First-principles data

In-Ga-O in the amorphous phase (In:Ga at. ratio 1:5), O atom (bonded to 3 Ga; to 2 Ga without the defect; 2.45 Å from the defect) at interstitial H (charge -1; as H on metal; nearest metals Ga at 1.6 Å, Ga at 2.3 Å, Ga at 2.4 Å, Ga at 2.9 Å and In at 3.2 Å) / r2SCAN meta-GGA (remark: not checked against measurements; a learned potential made the glass; usually not the lowest form at this charge; without the cell's charged background, about 0.2 eV higher per unit of positive charge; with the core hole its sign may differ) / O 1s binding energy shift in the initial-state approximation, relative to the O mean in the pristine film: -0.58 eV / initial-state ΔBE(O 1s) vs. the same atom without the defect: 0.21 eV
In-Zn-O in the amorphous phase (In:Zn at. ratio 2:1), O atom (bonded to 3 In and 1 Zn; 3.75 Å from the defect) at an O vacancy (charge +2; the missing O was bonded to 4 In; nearest metals In at 2.4 Å, In at 2.4 Å, In at 2.7 Å, In at 2.9 Å and Zn at 3.6 Å) / r2SCAN meta-GGA (remark: not checked against measurements; a learned potential made the glass; without the cell's charged background, about 0.2 eV higher per unit of positive charge; with the core hole its sign may differ) / O 1s binding energy shift in the initial-state approximation, relative to the O mean in the pristine film: -0.11 eV / initial-state ΔBE(O 1s) vs. the same atom without the defect: 0.39 eV
amorphous InGaZnO4, O atom (neighbours Ga at 1.85 Å (which has 4 O), In at 2.12 Å (5 O), In at 2.14 Å (5 O); 3.62 Å from the defect) at an O vacancy with one H 2.4 Å away (charge -1; as H on metal; the missing O was bonded to 3 In and 1 Ga; the metals nearest to the vacant site are Ga at 1.4 Å, In at 1.9 Å, In at 2.1 Å, In at 2.5 Å and Ga at 3.4 Å) / r2SCAN meta-GGA (remark: not checked against measurements; a learned potential made the glass; it may ionize in a larger cell; metals trap two of the electrons, and in HSE06 such forms are almost never as stable as charge +1; without the cell's charged background, about 0.2 eV higher per unit of positive charge; with the core hole its sign may differ) / O 1s binding energy shift in the initial-state approximation, relative to the O mean in the pristine film: -0.11 eV / initial-state ΔBE(O 1s) vs. the same atom without the defect: -0.56 eV